Calculated properties

clean Si(001)-(2×1) with its surface layer replaced by As, neutral Te atom on Si's site, slab model with a 2.36 nm² lateral cell / rev-vdW-DF2//r²SCAN+rVV10 (remark: r2SCAN+rVV10 missed its lab check; includes a rearrangement of the surface) / segregation energy from the ninth atomic layer to the third atomic layer (under a dimer row) (negative if favourable) -0.10 eV / segregation energy from the ninth atomic layer to the fourth atomic layer (between the dimer rows) (negative if favourable) -0.22 eV
reactant complex of the gas-phase protolysis Ir(acac)(cod) + H2O2 → Ir(OOH)(cod) + Hacac, singlet; Hacac: acetylacetone (enol), acac: acetylacetonate, cod: 1,5-cyclooctadiene / PBE0-D3(BJ)//ωB97X-D3(BJ) (remark: not checked against measurements) / enthalpy at 298 K relative to the separated reactants -29.5 kJ/mol
amorphous InZnO_x (In/Zn = 2/1), Zn atom (bonded to 4 O; 2.83 Å from the defect) at an O vacancy (charge 0; the missing O was bonded to 3 In and 1 Zn; nearest metals In at 2.0 Å, In at 2.1 Å, In at 2.5 Å, Zn at 2.8 Å and In at 3.0 Å) / r²SCAN (remark: not checked against measurements; a learned potential made the glass; it may ionize in a larger cell; with the core hole its sign may differ) / initial-state Zn 1s binding-energy shift (relative to its element's mean in the defect-free film) 0.26 eV / initial-state Zn 1s binding-energy shift (relative to the same atom without the defect) -0.36 eV
amorphous In2O3 (a-In2O3), In atom (bonded to 5 O at 2.07 to 2.22 Å), pristine structure from quench run 5 / LAK on r²SCAN geometries (remark: such values missed their lab check, which had only other elements; a learned potential made the glass) / quadrupole coupling C_Q of ¹¹⁵In 120 MHz
bare (001) surface of C54-TiSi2, surface Si atom (bonded to Si and 4 Ti, and to Ti of the adsorbate; level with the adsorbate-free surface's top heavy atom; one of 2 alike) beside intact adsorbed Ti(NMe2)4, adsorption density 0.64 nm⁻² / r²SCAN+rVV10 (remark: the thin slab distorts; the surface is metastable, as it has a lower form; partly dissociated, with a bond stretched by over 18%) / bond length Si-Si 2.53 Å / shortest bond length Si-Ti 2.55 Å / longest bond length Si-Ti 2.82 Å / bond length Si-Ti (to the adsorbate) 2.70 Å
AlI2* dissociating to AlI* + I* on Al/Cu-terminated η2-CuAl(001) (b < c < a) / RPBE//rev-vdW-DF2 (remark: this method puts whole depositions too far uphill) / reaction energy (each species adsorbed separately) -0.12 eV
vacant O site with 2 N occupying 2 adjacent O sites, near the amorphous HfO2/amorphous SiO2 interface, within non-crystalline HfO2, 1.2 Å from interface no. 1 / r²SCAN (remark: one site in one model; a metastable level in HSE06; involves a charge at which two N have bonded as N2 or its anion; the defect moves or rebonds away from this site; a nearby site is lower; a lower state of another sort isn't counted; includes a wider rearrangement of the stack; an unsure charge correction; the same calculation in HSE06 missed its lab check) / transition level above valence band of amorphous HfO2 (+5/+4) 1.87 eV
2H-WSe2, complex of a Re substitutional on W and a N substitutional on Se, 2H polytype, at the measured lattice, charge 0, atom: N with 2 W at 2.02 Å and 1 Re at 2.03 Å, part of the defect / r²SCAN ΔSCF (remark: such values missed their lab check) / core-level N 1s binding-energy shift (relative to N on Se's site at charge -1) 0.58 eV / initial-state part of the N 1s shift (relative to N on Se's site at charge -1) 0.63 eV / final-state (screening) part of the N 1s shift (relative to N on Se's site at charge -1) -0.05 eV
baddeleyite (ZrO2), complex of a Mg substitutional on Zr and a F substitutional on O, charge state -1, at the O site coordinated by 3 Zr at 2.05–2.16 Å / r²SCAN (remark: such values missed their lab check) / initial-state O 1s binding-energy shift from the perfect crystal (one atom 2.2 Å from the defect's centre, the lower in value of 2 sorts there) -0.68 eV / initial-state O 1s binding-energy shift from the perfect crystal (one atom 2.2 Å from the defect's centre, the higher in value of 2 sorts there) -0.60 eV / initial-state O 1s binding-energy shift from the perfect crystal (one atom 2.3 Å from the defect's centre) -0.51 eV / initial-state O 1s binding-energy shift from the perfect crystal (one atom 2.6 Å from the defect's centre) -0.66 eV / initial-state O 1s binding-energy shift from the perfect crystal (one atom 2.7 Å from the defect's centre) -0.59 eV / initial-state O 1s binding-energy shift from the perfect crystal (one atom 3.2 Å from the defect's centre, the lower in value of 2 sorts there) -0.44 eV
amorphous mixed oxide of indium, gallium and zinc in the atomic proportions 1:4:1, Ga atom (bonded to 5 O; 3.64 Å from the defect) at an O vacancy holding one H (charge +1; as H on metal; the missing O was bonded to 2 Ga and 1 Zn; nearest metals Ga at 1.7 Å, Ga at 2.2 Å, Zn at 2.7 Å, Ga at 2.9 Å and Ga at 3.5 Å) / r²SCAN (remark: not checked against measurements; a learned potential made the glass; without the cell's charged background, about 0.2 eV higher per unit of positive charge; with the core hole its sign may differ) / initial-state Ga 1s binding-energy shift (relative to its element's mean in the defect-free film) 0.28 eV / initial-state Ga 1s binding-energy shift (relative to the same atom without the defect) 0.04 eV
Hf_Al defect in the topmost plane of the Al-terminated (100) surface of NiAl / r²SCAN+rVV10 on rescaled rev-vdW-DF2 geometries (remark: the same calculation in rev-vdW-DF2 missed its lab check on pure metals) / segregation energy (from the like site 5.7 Å deep, negative if this site is favored) -0.83 eV
monoclinic HfO2 (space group P2_1/c, monoclinic), Se substitutional on O, charge +1, spin 1/2, on the O site with 3 Hf at a mean 2.08 Å, about C1 symmetry, nucleus: O with 3 Hf at 2.05 to 2.25 Å, 2.44 Å from the atom with the most spin / HSE06 (remark: this charge is never the stable one) / isotropic ¹⁷O hyperfine coupling a -44.6 MHz / axial ¹⁷O hyperfine coupling b (A∥ = a + 2b) -35.2 MHz / quadrupole coupling eQVzz/h of ¹⁷O -1.85 MHz / field-gradient asymmetry η 0.46 / net spin on the atom (in its Voronoi cell) 0.209 electrons / net s spin on the atom (in its PAW sphere) 0.007 electrons
dissociation of adsorbed MoO2Br2 into adsorbed MoO2Br and Br on B-precovered Mo(321) (16.2 B atoms per nm²), slab area 1.11 × 10⁻¹⁴ cm² per cell / rev-vdW-DF2 (remark: the search may have missed a lower arrangement of the layer) / Mo-Br distance in the transition state (breaking bond) 3.42 Å / magnitude of the transition state's imaginary frequency (rigid slab) 28 cm-1 / net Bader charge on the adsorbate in the transition state -1.82 e / zero-point correction to the forward barrier -0.02 eV
gas-phase ligand exchange Rh(hfac)(CO)2 + SiH2Cl2 → RhCl(CO)2 + SiH2ClOC(CF3)(CHC(CF3)(O)), hfac: hexafluoroacetylacetonate / PW6B95-D3(BJ)//ωB97X-D3(BJ) (remark: not checked against measurements) / reaction enthalpy at 298 K 108.1 kJ/mol
Sc on the Zn site at the 180° domain boundary on the (21-30) plane in wurtzite ZnO, IDB*-type boundary kinked every 2½ cells, advancing by displacement of its kinks, defect in the +1 charge state, 89 Å² of wall per defect / r²SCAN on r²SCAN+rVV10 geometries (remark: not checked against measurements; uncorrected for its images' field, which can attract the wall) / binding energy to the wall (positive if they attract) 0.061 eV / size of its energy difference between the two domains 0.000 eV
bare (110)-oriented RuO2 surface, ordered monolayer of the phosphonic acid C4H11O3P (R-PO(OH)2 → RPO3H* + H*, R = butyl, H* on a surface anion), 5.1 molecules/nm², 2 per cell / r²SCAN+rVV10 on rev-vdW-DF2 geometries (remark: not checked against measurements; r2SCAN+rVV10's magnetism here may be an artefact; not every molecule is bonded to the surface; a proton has passed between the heads, so the equation gives their average form; without spin, though the layer may be magnetic) / reaction energy per molecule (from the uncoated surface and the gas, negative if favourable) -2.90 eV
amorphous In-Ga-Zn oxide (In:Ga:Zn = 1:3:2), O atom (neighbours Ga at 1.84 Å (which has 4 O), Zn at 2.01 Å (4 O), In at 2.05 Å (5 O)), defect-free, quenched sample 5, 1 eV broadening, energy scale calibrated to ZnO's measured peak / LAK with a full core hole on r²SCAN geometries (remark: such values missed their lab check; a learned potential made the glass) / onset of the O K-edge absorption (where the cross-section reaches 0.25 Mb) 531.92 eV / centroid of the O K-edge absorption (over 528 to 548 eV) 538.51 eV / peak energy of the O K-edge absorption (1st of 2 peaks) 537.8 eV / peak energy of the O K-edge absorption (2nd of 2 peaks) 544.6 eV
non-crystalline InGaZnO4 formed by cooling at 3 kelvin per picosecond, O atom (bonded to 2 In and 1 Ga; 3.15 Å from the defect) at an O vacancy (charge +2; the missing O was bonded to 1 Ga and 2 Zn; nearest metals Zn at 2.2 Å, Ga at 2.7 Å, Zn at 2.8 Å, Zn at 3.0 Å and Ga at 3.5 Å) / LAK on r²SCAN geometries (remark: such values missed their lab check; a learned potential made the glass; includes a lasting rearrangement of the glass) / quadrupole coupling C_Q of ¹⁷O 3.82 MHz
P6_3mc GaN with a substitutional P_N concentration of 6.1×10²⁰ cm⁻³ (1.39% of N sites), neutral dopants in a periodic supercell, undoped r2SCAN lattice parameters, without SOC / TASK on r²SCAN geometries (remark: the same calculation in HSE06 missed its lab check; other states lie between the host-like edges) / calculated change in the band gap on doping (between the host-like band edges) -0.006 eV
Ru (space group Fm-3m, cubic), constant hydrostatic P = 8 GPa, tension ∥ [100], other σij relaxed, σ and ε referenced to the state under P alone / PBEsol / true tensile stress (at 1% tensile strain) 3.63 GPa / true tensile stress (at 2.5% tensile strain) 8.99 GPa / true tensile stress (at 5% tensile strain) 18.4 GPa / true tensile stress (at 7.5% tensile strain) 27.4 GPa
OH/H-terminated Ge(100)-(2×1) (one of each per dimer, all OH on the same side of the dimer row), band of the N-C stretch of CH3 bonded to N (mixed with the C-C stretch of CH3 bonded to C; the lower in wavenumber of 2 such; one mode per cell) at the reacting site after the step O-H* + Hf(NEtMe)4 → O-Hf(NEtMe)3* + HNEtMe, computational cell 1.3 nm² in area / PBEsol (remark: the product may have lower forms) / mean length of the stretching bonds 1.450 Å
the transition state of the gas-phase insertion CrO2Cl2 + SiF2 → CrO2(SiClF2)Cl, singlet path / ωB97X-D3(BJ) / Cr-Cl distance (breaking bond) 2.17 Å / Cr-Cl Mayer bond order (breaking bond) 0.91 / Cr-Si distance (forming bond) 3.02 Å / Cr-Si Mayer bond order (forming bond) 0.28 / Si-Cl distance (forming bond) 2.78 Å / Si-Cl Mayer bond order (forming bond) 0.21
molybdenum phosphide MoP (space group P-6m2, hexagonal), freestanding 1.11 nm (0001) film, thickness 7 atomic layers, two Mo-terminated surfaces, plus an ordered top-side Cl adlayer, areal density 5.5 at./nm² / PBEsol + non-self-consistent spin-orbit coupling on rescaled r²SCAN geometries / density of states at the Fermi level (per atom of the conductor) 0.942 states/(eV atom)
aqueous-phase reaction of HF2⁻ with SiH2(SiH3)-SiH3 (Si cluster model) that breaks the Si-Si bond, associative pathway, 6 additional explicit waters, etchant concentration 1 mol/L / LC-ωPBE-D3(BJ)/SMD//B3LYP-D4 (remark: this method missed its lab check) / Gibbs energy of the reactant complex relative to the separated reactants (25 °C) 29.1 kJ/mol / Gibbs energy of the first transition state relative to the separated reactants (Si-F forms, 25 °C) 78.3 kJ/mol / Gibbs energy of the first intermediate relative to the separated reactants (adduct, 25 °C) 71.9 kJ/mol / Gibbs energy of the second intermediate relative to the separated reactants (with the bond broken and a new group on the center, 25 °C) 120.7 kJ/mol / Gibbs energy of the third intermediate relative to the separated reactants (with the bond broken and a new group on the center, 25 °C) 114.9 kJ/mol / Gibbs energy of the product complex relative to the separated reactants (25 °C) -43.7 kJ/mol
gaseous Co(NH2)(iPr-amd)⁺, cation of: amido(N,N'-diisopropylacetamidinato)cobalt / ωB97M-V//ωB97X-D3(BJ) (remark: a ground state's spin is unsure) / ground-state spin multiplicity 5
SiH2Br2_ad → SiHBr2_ad + H_ad on the (010) facet of ScSi terminated by both Sc and Si (axis lengths c < a < b) / harmonic transition-state theory on optB88-vdW//rev-vdW-DF2 (remark: the same calculation in rev-vdW-DF2 missed its lab check on barriers; it probably has a faster way to split; further bonds break past the saddle) / log10 of the reaction probability per collision from the gas (300 °C) 0.0
C-for-Si substitution at the Σ5 (210)[001] STGB of fluorite NiSi2, one segregated atom for every 1.30 nm² of boundary / PBEsol (remark: not checked against measurements; the solute relaxes over 1 Å off that site) / segregation energy from its most stable form, off the lattice sites beside an empty Si site, in bulk NiSi2 (negative if bound) (most stable site) -2.18 eV
reaction Al(C2H5)(hfac)* → Al(C2H5)* + hfac* on Al/Cu-terminated θ-CuAl2(101), hfac: hexafluoroacetylacetonate / r²SCAN+rVV10//rev-vdW-DF2 (remark: this method puts whole depositions too far uphill; the surface itself rearranges) / reaction energy (each species adsorbed separately) 0.82 eV
SiH3N(CH3)2* dissociation to SiH2N(CH3)2* + H* on the Co/Si termination of CoSi(100), Cp-precovered at 1.9 nm⁻², slab area 1.56 × 10⁻¹⁴ cm² per cell / harmonic transition-state theory on optB88-vdW//rev-vdW-DF2 (remark: the same calculation in rev-vdW-DF2 missed its lab check on clean surfaces' barriers; may be too fast, as any rise to the separated fragments isn't counted) / log10 of the reaction probability per collision from the gas (300 °C, if the layer doesn't block it) 0.0
the aqueous cleavage of the Si-N bond of Si(NHSiH3)(OH)2-NHSiH3 (a cluster model of silicon nitride) by OH⁻ with N(CH3)4⁺, 3 further explicit waters, etchant at 1 mol/L, its parts already together, associative path / r²SCAN-D4/SMD//B3LYP-D4 (remark: this method missed its lab check; the change with temperature is unreliable; ωB97M-V's Si-N barriers are far below those from measured etch rates) / log10 of the Eyring rate per bond in s⁻¹ (80 °C, 1 mol/L of preassociated etchant) 4.3
wurtzite AlN (space group P63mc), Li on Al's site next to Li on Al's site, charge -1, spin 1/2, about C1 symmetry, nucleus: N with 1 N at 1.40 Å, 2 Al at 1.93 to 1.94 Å and 1 Li at 2.03 Å, 1.4 Å from the atom with the most spin / HSE06 (remark: the ground state is unsure; the sign means little, as η is near 1) / quadrupole coupling eQVzz/h of ¹⁴N -4.17 MHz / field-gradient asymmetry η 0.90
a single Hf adatom on W(100) / transition-state theory on RPBE with r²SCAN+rVV10's prefactor (remark: the same calculation in r2SCAN+rVV10 missed its lab check on barriers) / rate per path of hopping in the easiest direction (25 °C) 4.5e-11 s⁻¹ / rate per path of hopping in the easiest direction (100 °C) 1.6e-06 s⁻¹ / rate per path of hopping in the easiest direction (250 °C) 0.26 s⁻¹ / rate per path of hopping in the easiest direction (400 °C) 200 s⁻¹